Simulation summary

Within B2GP-PLYP-D3(BJ)//ωB97X-D3(BJ), the gas-phase dissociative ionization e⁻ + B(CH2SiMe3)Cl2 → B(CH2SiMe3)Cl + Cl⁺ + 2 e⁻ (remark: not checked against measurements) is found to have a thermodynamic energy threshold E$_{thr}$ at 0 K of 18.04 eV.
the gas-phase ion-pair formation e⁻ + GeMe(NH2)3 → GeMe(NH2)2⁺ + NH2⁻ + e⁻ was studied in r²SCAN-D4//ωB97X-D3(BJ) (remark: not checked against measurements), where its thermodynamic energy threshold E$_{thr}$ at 0 K equals 8.92 eV.
Within B2GP-PLYP-D3(BJ)//ωB97X-D3(BJ), the gas-phase dissociative ionization e⁻ + Te(OH)(OMe) → Te(OH)⁺ + OCH3 + 2 e⁻ (remark: not checked against measurements) is found to have a thermodynamic energy threshold E$_{thr}$ at 0 K of 10.90 eV.
the gas-phase DI process e⁻ + RuF(NH$_{2}$) → 2e⁻ + RuF⁺ + NH$_{2}$ was studied in CCSD(T)//ωB97X-D3(BJ) (remark: not checked against measurements), where its thermodynamic energy threshold E$_{thr}$ at 0 K equals 11.64 eV.
the gas-phase dissociative electron attachment e⁻ + SnF(OH)2 → Sn(OH)2 + F⁻ was studied in PBE0-D3(BJ)//ωB97X-D3(BJ) (remark: not checked against measurements), where its thermodynamic energy threshold E$_{thr}$ at 0 K equals -0.34 eV.
Within ωB97M-V//ωB97X-D3(BJ), the gas-phase dissociative ionization e⁻ + InMe2(NC4H8) → InMe2 + NC4H8⁺ (rearranged) + 2 e⁻ (ligand: pyrrolidino) (remark: not checked against measurements) is found to have a thermodynamic energy threshold E$_{thr}$ at 0 K of 7.84 eV.
ion-pair production in the gas phase (e + BHFCl → BHF⁺ + Cl⁻ + e) was studied in ωB97M-V//ωB97X-D3(BJ) (remark: not checked against measurements), where its thermodynamic energy threshold E$_{thr}$ at 0 K equals 9.62 eV.
Within B2GP-PLYP-D3(BJ)//ωB97X-D3(BJ), the gas-phase dissociative electron attachment e⁻ + Mo(NtBu)H2 → Mo(NtBu)H⁻ + H (remark: not checked against measurements; a ground state's spin is unsure; spin-contaminated) is found to have a thermodynamic energy threshold E$_{thr}$ at 0 K of 2.00 eV.
Within PBE0-D3(BJ)//ωB97X-D3(BJ), the gas-phase dissociative electron attachment e⁻ + Me2SO2 → CH3SO2CH2⁻ + H (parent molecule: dimethyl sulfone) (remark: not checked against measurements) is found to have a thermodynamic energy threshold E$_{thr}$ at 0 K of 2.31 eV.
Within PBE0-D3(BJ)//ωB97X-D3(BJ), ion-pair production in the gas phase (e + SO(OH) → S(OH)⁺ + O⁻ + e) (remark: not checked against measurements) is found to have a thermodynamic energy threshold E$_{thr}$ at 0 K of 12.96 eV.
Within PBE0-D3(BJ)//ωB97X-D3(BJ), the gas-phase dissociative electron attachment e⁻ + Si5H12 → Si(SiH3)3 + SiH3⁻ (remark: not checked against measurements) is found to have a thermodynamic energy threshold E$_{thr}$ at 0 K of 1.74 eV.
Within ωB97M-V//ωB97X-D3(BJ), the gas-phase reaction e + CoF$_{2}$Cl → CoFCl + F⁺ + 2e (remark: not checked against measurements) is found to have a thermodynamic energy threshold E$_{thr}$ at 0 K of 20.29 eV.
Within r²SCAN-D4//ωB97X-D3(BJ), the gas-phase dissociative ionization e⁻ + ZnEt(NEt2) → Zn(NEt2) + C2H5⁺ + 2 e⁻ (remark: not checked against measurements) is found to have a thermodynamic energy threshold E$_{thr}$ at 0 K of 11.07 eV.
the gas-phase ion-pair formation e⁻ + CH2=CHCN → C2H3⁺ + CN⁻ + e⁻ (parent molecule: acrylonitrile) was studied in r²SCAN-D4//ωB97X-D3(BJ) (remark: not checked against measurements), where its thermodynamic energy threshold E$_{thr}$ at 0 K equals 10.47 eV.
the gas-phase dissociative electron attachment e⁻ + CoF2(OH) → CoF(OH)⁻ + F was studied in r²SCAN-D4//ωB97X-D3(BJ) (remark: not checked against measurements), where its thermodynamic energy threshold E$_{thr}$ at 0 K equals 2.02 eV.
Within ωB97M-V//ωB97X-D3(BJ), the gas-phase dissociative electron attachment e⁻ + Te(NMe2)(OH) → Te(OH) + NMe2⁻ (remark: not checked against measurements) is found to have a thermodynamic energy threshold E$_{thr}$ at 0 K of 1.47 eV.